Simulation summary

Cu(CF3C(O)CC(CF3)O)(cod) adsorbed on Cu(111), cod: 1,5-cyclooctadiene by rev-vdW-DF2 (remark: some starts fell apart, so it may be short-lived) → shortest bond from adsorbate Cu to surface Cu 2.47 Å, shortest bond from adsorbate C to surface Cu 2.05 Å, shortest bond from adsorbate O to surface Cu 1.96 Å, longest Cu-C bond length within the adsorbate 2.33 Å, longest C-C bond length within the adsorbate 1.56 Å, Cu-O bond length within the adsorbate 2.20 Å